Calculated properties

* PaRhSbH [P3m1]: r2SCAN + SOC VB spin splitting 12 meV, α (VB spin splitting) 0.15 eV Å, conduction-band spin splitting 170 meV
* Na₆Fe₂(CO₃)₄(SO₄) [Fddd]: r2SCAN+U ratio of bulk to shear moduli (K/G) 2.02, longitudinal sound velocity 5.96 km s⁻¹, transverse acoustic velocity 3.26 km s⁻¹, Debye velocity 3.63 km s⁻¹, Debye temperature 478 K, minimal lattice thermal conductivity (k_min) 1.4 W/(m K)
* TiNi₁₂Ga₃ [P4/mmm]: DFT (r2SCAN) calculated band gap 0.0 eV
* CoMoPoO₆ [P2₁2₁2]: hybrid DFT (HSE06) calculated Eg^dir 3.24 eV, calculated band gap with SOC 2.95 eV
* KCuP₃O₉ [P1]: r2SCAN+U Bader partial charge averaged over K sites 0.91 e, Bader partial charge averaged over Cu sites 1.41 e, Bader partial charge averaged over P sites 3.86 e, Bader partial charge averaged over O sites -1.55 e
* Gd₂W₃O₁₂ [Pba2], Mössbauer hyperfine parameters of 155Gd: DFT (r2SCAN) mean IS (vs. SmPd₃ source) 0.57 mm/s
* Cs₂GeF₄ [P2₁/m]: DFT (r2SCAN) NN Ge–F separation 1.82 Å, NN Cs–F separation 2.82 Å
* Sc₆Ni₂Ge [Immm]: DFT (r2SCAN) ρ × λ (worst axis) 51.7 ×10⁻¹⁶ Ω m²
* C₁₀H₁₈N₄O₃ [Cmcm]: r2SCAN+rVV10 NN H–O separation 0.98 Å, NN C–H separation 1.09 Å, NN C–N separation 1.32 Å, shortest C–C bond length 1.41 Å
* Ba₃SrSi₂ [Pmc2₁]: DFT (r2SCAN) pressure coefficient of the band gap dE_g/dP -38.3 meV/GPa, calculated band gap volume deformation potential 0.90 eV, calculated rate of change of the minimum vertical gap with the natural logarithm of volume 0.90 eV, B 23.6 GPa
* Nb2MoGe6 [C222]: DFT (r2SCAN) atomic volume 16 Å^3/atom
* Rh3PdGe4 [Pm]: DFT (r2SCAN) Bader partial charge averaged over Rh sites -0.43 e, Bader partial charge averaged over Pd sites -0.36 e, Bader partial charge averaged over Ge sites 0.41 e